{"compound": "ordered Ba2CdSb1.5P0.5", "space_group": "Cm", "method": "DFT-r2SCAN", "⟨dNN⟩ (Cd site, 4-fold coordination) [Å]": 2.872}
{"compound": "CdCu2GeTeSe3", "space_group": "Cm", "method": "DFT-r2SCAN", "⟨dNN⟩ (Cd site, 4-fold coordination) [Å]": 2.709}
{"compound": "ordered CdS0.25Se0.25Te0.5", "space_group": "Cm", "method": "DFT-HSE06", "⟨dNN⟩ (Cd site, 4-fold coordination) [Å]": 2.728}